Simulation summary

cubic NbTcTe (F$\bar{4}$3m, no. 216)
functional: HSE06
computed electronic band gap: 0.61 eV

rhombohedral Ag$_{4}$Mg$_{3}$TeO$_{8}$ (R$\bar{3}$m, no. 166)
functional: HSE06
computed electronic band gap: 1.69 eV

cubic Ni$_{4}$ZnGa$_{3}$ (Im$\bar{3}$m, no. 229)
functional: r2SCAN
computed electronic band gap: 0.00 eV

tetragonal Zn$_{2}$GaPN$_{4}$ (I$\bar{4}$, no. 82)
functional: r2SCAN+rVV10
computed electronic band gap: 2.88 eV

rhombohedral AgCuReCl$_{6}$ (R3, no. 146)
functional: r2SCAN+rVV10
computed electronic band gap: 1.16 eV

monoclinic TaNBrCl (C2/m, no. 12)
functional: HSE06
computed electronic band gap: 3.02 eV

cubic Mg$_{2}$Pt$_{3}$O$_{8}$ (P4$_{3}$32, no. 212)
functional: r2SCAN
computed electronic band gap: 1.42 eV

Hg2Cd3SeS4 (I-4m2)
functional: HSE06
computed electronic band gap: 1.04 eV